MoMn3S8 (R-3m); rVV10 (remark: doubtful); magnetic moment per atom: 0.58 Bohr magnetons per atom
RuLaBa2O6 (P-1), (100)-plane biaxial strain: -0.5%; TPSSh (remark: not the ground state); magnetic moment per atom: 0.30 Bohr magnetons per atom
Zr3FeO (Pm-3m), on the lattice of Zr3TiO; SCAN+rVV10; magnetic moment per atom: 0.44 Bohr magnetons per atom
Pt3V (Pm-3m), +3% strain along the [001] axis, no transverse cell relaxation; r2SCAN+SOC; magnetic moment per atom: 0.34 Bohr magnetons per atom; vs measured: unstrained Pt3V (Cu3Au type, Pm-3m): saturation moment per atom = 0.0253 μB (atomically ordered)
Cu2NiPbO4 (P2/m), on the lattice of Cu2NiSnO4; vdW-DF-cx; magnetic moment per atom: 0.24 Bohr magnetons per atom
FeCsF6 (R-3m), using the CsOsF6 cell parameters; HSE; magnetic moment per atom: 0.38 Bohr magnetons per atom
rhombohedral BiFeO3 (R3c), +2% biaxial strain in the (10-10) plane; MS-B86bl; magnetic moment per atom: 0.00 Bohr magnetons per atom; vs measured: BiFeO3 (perovskite): saturation moment per atom = 0.01 μB (in a saturating field, 5 K, weak ferromagnetism of canted antiferromagnet, epitaxial film, SQUID magnetometry)
Cu6MoNb (P4/mmm), using the NbMoAl6 cell parameters; GGA-PBEsol; magnetic moment per atom: 0.22 Bohr magnetons per atom
RuNaO3 (R-3c); HSE; magnetic moment per atom: 0.00 Bohr magnetons per atom
VHf2S3Se3 (P3m1); HSE; magnetic moment per atom: 0.12 Bohr magnetons per atom
Ir2GdSi2 (I4/mmm); mBEEF; magnetic moment per atom: 0.00 Bohr magnetons per atom
FeI4 (Cmmm); SCAN+rVV10; magnetic moment per atom: 0.00 Bohr magnetons per atom
Hf2VPd2 (I4/mmm); DFT-LDA; magnetic moment per atom: 0.48 Bohr magnetons per atom
SnMnSr2O6 (I4/m), (001)-plane biaxial strain: -2.4%; DD-r2SCANH; magnetic moment per atom: 0.30 Bohr magnetons per atom
IrCo5 (C2/m); vdW-DF-cx; magnetic moment per atom: 1.28 Bohr magnetons per atom
CuMnCo2Sc2Ge4 (C222); SCAN; magnetic moment per atom: 0.63 Bohr magnetons per atom
AlTi (Fd-3m); GGA-PBEsol; magnetic moment per atom: 0.57 Bohr magnetons per atom
ZnCoI3Br (P1); SCAN0; magnetic moment per atom: 0.50 Bohr magnetons per atom
RhBaAsO6 (P312); HSE; magnetic moment per atom: 0.22 Bohr magnetons per atom
MnCuAs (P4/nmm), (001)-plane biaxial strain: -2%; HSE12 (remark: not the ground state; doubtful: it relaxed to a cell whose proportions differ from the given one's by over 8%); magnetic moment per atom: 1.63 Bohr magnetons per atom
ZnCo4Sc (F-43m); HSE; magnetic moment per atom: 1.04 Bohr magnetons per atom
Heusler GaCo2Hf, -3% strain along the [111] axis, no transverse cell relaxation; LDA (VWN); magnetic moment per atom: 0.19 Bohr magnetons per atom; vs measured: unstrained GaCo2Hf (Fm-3m): saturation moment per atom = 0.135 μB (at 4.2 or 5 K)
Cr3Al (Fm-3m), on the lattice of Co3Al; r²SCAN (remark: doubtful); magnetic moment per atom: 0.74 Bohr magnetons per atom
CrCo2Al (Fm-3m), -1% biaxial strain in the (001) plane; HSE; magnetic moment per atom: 0.75 Bohr magnetons per atom; vs measured: unstrained CrCo2Al (Fm-3m): saturation moment per atom = 0.325 μB (low temperature compared to Tc, SQUID magnetometry)